First-principles data

HSE06-D3(BJ)//r2SCAN+rVV10 with a CCSD(T) cluster correction run on amorphous SiO2 with 4.1 OH per nm², etch step (*O)2SiCl2 + HCl(g) + H2O(g) → (*O)SiCl3 + *OH + H2O(g) (HCl breaking the Si-O back bond, with H2O as the proton's relay; once the site has reacted with 1 HCl), at the Si that starts bonded to O at 1.60, O at 1.61, Cl at 2.02 and Cl at 2.04 Å, whose 1.61 Å bond breaks, 1.45 nm² cell (remark: not checked against measurements; one patch of a glass that a learned potential made; one site of one small amorphous model; the surface is metastable, as it has a lower form) finished: ΔE_ads of the co-adsorbed reactant pair (negative if favorable) = -0.99 eV, reaction energy from separated reactants to separated products = 0.00 eV, reaction energy from separated reactants to adsorbed products = -0.50 eV, E_des of the gaseous product = 0.50 eV
HSE06-D3(BJ)//r2SCAN+rVV10 with a ωB97M-V cluster correction run on (110) surface of silicon with every outermost atom terminated by a single hydrogen atom, etch step (*Si)(*SiH)2Si(OH) + H2O(g) + H2O(g) → (*Si)(*SiH)Si(OH)2 + *SiH2 + H2O(g) (H2O breaking the Si-Si chain bond, with a second H2O as the proton's relay), 1.25 nm² supercell (remark: not checked against measurements) finished: ΔE_ads of the co-adsorbed reactant pair (negative if favorable) = -0.76 eV, reaction energy from separated reactants to separated products = 0.04 eV, reaction energy from separated reactants to adsorbed products = -0.15 eV, E_des of the gaseous product = 0.18 eV